DFT results

Calculations on the ligand transfer F* + SiCl3(CH3) → Cl* + SiFCl2(CH3), which hands Cl to a top Si atom (originally bonded to 3 O and 1 F) on amorphous SiO2 with 4.1 F/nm² (1.45 nm^2 surface supercell) with r2SCAN+rVV10 (remark: one patch of a glass that a learned potential made; the surface is metastable, as it has a lower form) yield a Bader charge of the reacting F atom at the transition state of -0.89 e and a Bader charge of the reacting Cl atom at the transition state of -0.74 e.

Calculations on the ligand transfer F* + AlCl(CH3)2 → CH3* + AlFCl(CH3), which hands CH3 to a top Al atom (originally bonded to 5 F; already with 1 CH3 in place of as many F) on α-AlF3(01-12) at its fivefold site (1.92 nm² cell) with r2SCAN+rVV10 (remark: the saddle covers only part of the step) yield a Bader charge of the reacting F atom at the transition state of -0.90 e and a Bader charge of the reacting C atom at the transition state of -1.00 e.